{"compound": "AlGaMgSeSTe2", "space_group": "#1", "method": "WC", "remark": "doubtful: it includes the strain energy of another functional's geometry", "energy of mixing from MgGaAlSe2Te2 and MgGaAlS2Te2 in the P1 structure [meV/atom]": 0.590}